Task: estimate the HSE06 (partly with r²SCAN force constants) + T-matrix and Boltzmann transport result for Se on O's site in MgO in Fm-3m (neutral) (remark: the same calculation in r2SCAN missed its lab check).
Answer: defect density threshold for 10% suppression of κph at T = 300 K 1.8e+19 cm⁻³ and defect density threshold for 50% suppression of κph at T = 300 K 3.2e+20 cm⁻³

Task: estimate the RPBE//rev-vdW-DF2 result for the reaction Ru(dmpd)* → Ru(CH3C(CH)CHC(CH2)CH3)* + H* on Ru(0001) (dmpd: 2,4-dimethylpentadienyl).
Answer: reaction barrier measured from the adsorbed reactant 0.68 eV

Task: estimate the ωB97M-V/SMD//B3LYP-D4 result for Si–O bond cleavage by NH₃ in the low-k organosilicate cluster model Si(CH₃)(OH)₂-OSiH₃ in aqueous solution (3 further explicit waters, etchant at 1 mol/L, associative path) (remark: this method missed its lab check; the change with temperature is unreliable).
Answer: Gibbs free energy barrier at 80 °C (largest rise from the reactants or any preceding minimum) 124.0 kJ mol⁻¹ and log10 of the pseudo-first-order Eyring rate constant per bond in s⁻¹ at 80 °C and 1 mol/L etchant -5.5

Task: estimate the B2GP-PLYP-D3(BJ)//ωB97X-D3(BJ) result for gaseous GaMe2(OH2) (name: aquadimethylgallium) (remark: not checked against measurements).
Answer: ionization energy without geometry relaxation 6.30 eV, adiabatic ionization energy (AIE) 5.01 eV, EA_v 0.28 eV, adiabatic electron affinity (optimised anion fragmented but still loosely held together) 1.11 eV and vertical electron detachment energy of the weakly bound anionic fragment complex 1.67 eV